BaTa5Ni3 in C2/m by r2SCAN -> magnetization M 0.01 Bohr magnetons per atom
fcc CoH(100) by r2SCAN -> E_surf 1.23 J m-2